DFT results

Crystal  Symmetry  Functional  Remark  Energy of mixing from ZrPt4Au4 and ZrPt4Hg4 in the I4/mmm structure [meV/atom]
ZrPt4HgAu3  Fmm2  PBEsol  doubtful: the cell and its end members may not have kept one structure  -7.429
ZrPt₄Hg₂Au₂  Imm2  r2SCAN-L  doubtful: it includes the strain energy of another functional's geometry  -1.455